Calculated properties

reaction Ni(CH3N(CH3)CH2C(CH3)O)(dmap)* → Ni(dmap)* + CH3N(CH3)CH2C(CH3)O* on Al/Ni-terminated NiAl(110), dmap: 1-dimethylamino-2-propoxide by rev-vdW-DF2 (remark: this method puts whole depositions too far uphill) → ΔE_rxn (species adsorbed separately) -0.23 eV
dissociative ionization of gaseous Zn(GeH3)Cl to ZnCl⁺ + GeH3 + 2e⁻ by electron impact by PBE0-D3(BJ)//ωB97X-D3(BJ) (remark: not checked against measurements) → thermochemical onset at 0 K 11.89 eV
Si cluster model Si(SiH3)2(OH)-H undergoing Si-H oxidation by H2O2 in water, extra explicit H2O: 3, etchant: 1 M, path: alternative to the lowest found, mechanism: one-step oxidation by ωB97M-V/C-PCM//B3LYP-D4 (remark: this method missed its lab check; probably too high, as this functional overestimates saddles with a long O-O bond) → Gibbs energy of activation at 25 °C taken as the largest increase from the reactants or any preceding minimum 166.8 kJ mol⁻¹
reaction of adsorbed Si2H6 with adsorbed F to give adsorbed SiH3SiH2 and HF on silicon-terminated PtSi(011) (lattice constants b < a < c) by rev-vdW-DF2 (remark: this method missed its lab check; only an estimate, as no saddle converged) → Ea relative to separately adsorbed reactants 1.12 eV
SiCl3CH3 adsorbed on Si-terminated NiSi2(111) by RPBE//rev-vdW-DF2 (remark: the same calculation in rev-vdW-DF2 missed its lab check) → Ead (negative = bound) 0.22 eV, formation energy relative to CH4(g), SiH4(g), HCl(g) and H2(g) -1.74 eV
Si–O bond cleavage in SiF3-OSi(OSiH3)3 (a cluster model of SiO2) by H3PO4 in aqueous solution, 3 additional explicit water molecules, 1 M etchant, associative mechanism by PBE0-D3(BJ)/SMD//B3LYP-D4 (remark: this method missed its lab check; the change with temperature is unreliable) → log10 of the Eyring rate constant per bond (s⁻¹) at 80 °C and 1 M etchant 3.8, log10 of the Eyring rate constant per bond (s⁻¹) at 160 °C and 1 M etchant 3.4
individual palladium atom on otherwise adsorbate-free silicon (100) with rows of buckled dimers forming a p(2×2) structure by transition-state theory on HSE06//r2SCAN+rVV10 with r2SCAN+rVV10's prefactor (remark: the same calculation in r2SCAN+rVV10 missed its lab check on barriers) → surface-diffusion hop rate per path, lowest-barrier direction, 25 °C 200000 s⁻¹, surface-diffusion hop rate per path, lowest-barrier direction, 100 °C 5e+06 s⁻¹, surface-diffusion hop rate per path, lowest-barrier direction, 250 °C 1.9e+08 s⁻¹, surface-diffusion hop rate per path, lowest-barrier direction, 400 °C 1.5e+09 s⁻¹
bare (0001) face of ruthenium, methoxo(methyl)bis(methylcyclopentadienyl)hafnium adsorbed on a full inhibitor layer of 3-hexyne (bound by hexyne → C6H9* + ½ H2; 3.2 per nm²), simulation cell cross-section 1.57 nm² by r2SCAN+rVV10 (remark: not checked against measurements) → molecular E_ads, negative for exothermic adsorption -0.73 eV
bare monoclinic ZrO2(-111), C atom (in C4F4; bonded to 2 C and F) of reacted hexafluorobutadiene (split into C4F4 (on O and Zr) and 2 × F (on Zr)), coverage 0.75 per nm² by HSE06 ΔSCF on r2SCAN+rVV10 geometries (remark: not checked against measurements; other products may be lower) → core-level C 1s binding-energy shift (relative to C bonded to 2 C and F in gaseous C4F6) -1.77 eV
the reaction MoO2Br2* + Si* → MoO2Br* + SiBr* on Mo(110) by rev-vdW-DF2 (remark: a lower path, on which other bonds change too, may exist) → molybdenum-bromine distance in the activated complex (bond being broken) 3.71 angstrom, r(Br···Si) of the newly forming bond in the transition structure 2.31 angstrom, magnitude of the TS imaginary frequency with the slab atoms held fixed 35 cm^-1, net Bader charge of the adsorbate at the transition state -2.16 e, zero-point vibrational energy correction to the forward reaction barrier 0.00 eV
isolated system of one neutral manganese atom and one neutral tantalum atom, lowest potential curve found, separated-atom asymptote set to zero by scalar-relativistic MP2 (remark: not checked against measurements; lacks spin-orbit coupling, which matters here; less sure, as one determinant describes the pair poorly) → interatomic potential energy U(r) at r = 1.1 Å 62.14 eV, interatomic potential energy U(r) at r = 1.8 Å -1.766 eV, interatomic potential energy U(r) at r = 2 Å 0.744 eV
a free-standing (-101) film of 8 cation layers cut from monoclinic (P21/c) HfO2, with 1 × (O replaced by 2 F) on each face per 35 Å² cell by r2SCAN+rVV10 (remark: not checked against measurements) → average bond length in cation layer 1 from the surface (averaged over both surfaces) 2.065 angstrom, average bond length in cation layer 2 from the surface (averaged over both surfaces) 2.125 angstrom, average bond length in cation layer 3 from the surface (averaged over both surfaces) 2.126 angstrom, average bond length in cation layer 4 from the surface (averaged over both surfaces) 2.125 angstrom
the reaction CH2CO* → CH2C* + O* on Ir(211) by optB88-vdW//rev-vdW-DF2 (remark: not checked against measurements) → ΔE_rxn (species adsorbed separately) -0.45 eV
4H-SiC (P63mc), N on C's site next to P on C's site, 4H polytype, charge 0, Cs symmetry by HSE06 at r2SCAN's lattice → mean bond length d_N–Si from the defect N to its 2 nearest Si atoms (96-atom host supercell, 1×1×1 k-mesh) 1.830 angstrom
CHCHC* → CCHC* + H* on Si-terminated TiSi(210) (b < c < a) by harmonic transition-state theory on RPBE//rev-vdW-DF2 → log10(k1/s⁻¹), forward step, T = 200 °C 2.7, log10(k1/s⁻¹), forward step, T = 300 °C 4.6, log10(k1/s⁻¹), forward step, T = 400 °C 5.9, log10 of the site-normalized backward rate constant in s⁻¹ at unit coverages, 300 °C 8.2
freestanding AlN thin film with (10-10) orientation and 3 cation layers derived from the wurtzite structure (P63mc), clean slab by r2SCAN+rVV10 (remark: this method missed its lab check; it may have no barrier to the lower form; only metastable) → percentage change from bulk in the separation of cation layers 1 and 2 (labelled from the surface inwards, mean of upper and lower faces) -3.2 %